DFT results

formula  space group  system  method  calculated direct gap Eg,dir [eV]
MgSeO4  I-4  -  HSE06  6.150
SrZnAsF(100) surface  P4/nmm  slab thickness = 4.1 Å  r2SCAN  1.288
ZrP2O6F2  P-3m1  -  r2SCAN  4.877
silver indium titanium sulfide AgInTiS3  -  (010) surface slab, ~8 Å thick, indexed on the ordered crystal's axes, outermost In replaced by Li  r2SCAN  0.279
LaYSc2O6  Pmn21  (010) surface, 11.5 Å film  r2SCAN+D3(BJ)-ATM  4.076
hafnium zirconium selenide Hf3Zr2Se10  C2/m  free-standing 2D crystal, 2-layer slab  rev-vdW-DF2  0.489
molybdenum rhenium sulfide Mo3Re2S10  Cm  free-standing 2D crystal, 1 layer thick  HSE06+D3(BJ)  0.809
Pb3SSe2(11-20) surface  P-3m1  slab thickness = 4.3 Å  optB86b-vdW  1.701